First-principles data

tetragonal ZrHf$_3$O$_8$ in No. 115, (100) plane strained biaxially by +2% by SevenNet-0 (machine-learned potential) => mean atomic volume 11.7 Å³ per atom